According to r2SCAN, monoclinic ordered In0.5Ga3Al1.5SbP6 (C2) (remark: doubtful: the cell and its end members may not have kept one structure) has a mixing enthalpy with respect to Amm2 InGa2AlP4 and Amm2 SbGa2AlP4 of 13.07 meV/atom.